| crystal | case | functional | remark | result |
|---|---|---|---|---|
| O$_{2}$ on the Ir(111) surface at a hexafluoroacetylacetonate precoverage of 1.9 nm⁻² | 1.61 nm² cell, hfac: hexafluoroacetylacetonate | RPBE//rev-vdW-DF2 | the same calculation in rev-vdW-DF2 missed its lab check on clean surfaces; the clean surface's cell may differ in width | adsorption energy relative to that on the clean surface (positive = destabilized) 0.34 eV |
| amorphous GaZnO_x (Ga/Zn = 5/1) | O atom (bonded to 2 Ga and 1 Zn; 3.91 Å from the defect) at interstitial H (charge -1; as H on metal; nearest metals Zn at 1.7 Å, Ga at 1.7 Å, Zn at 2.8 Å, Ga at 3.1 Å and Ga at 3.1 Å) | LAK on r2SCAN geometries | such values missed their lab check; a learned potential made the glass; usually not the lowest form at this charge | oxygen-17 quadrupolar coupling C_Q 5.35 MHz |